Simulation summary

- C-type Sc2O3, N-vacancy pair (N_O–V_Sc), Sc site (6 × O, 2.08–2.16 Å), q = +2: r2SCAN (remark: such values missed their lab check) initial-state O 1s core-level binding energy shift relative to the pristine crystal for an atom 1.9 Å from the defect center 4.16 eV, initial-state O 1s core-level binding energy shift relative to the pristine crystal for an atom 2.0 Å from the defect center 4.18 eV, initial-state O 1s core-level binding energy shift relative to the pristine crystal for an atom 2.4 Å from the defect center -0.09 eV, initial-state O 1s core-level binding energy shift relative to the pristine crystal for an atom 2.5 Å from the defect center -0.01 eV, initial-state O 1s core-level binding energy shift relative to the pristine crystal for an atom 3.1 Å from the defect center 0.80 eV, initial-state O 1s core-level binding energy shift relative to the pristine crystal for an atom 3.2 Å from the defect center -0.44 eV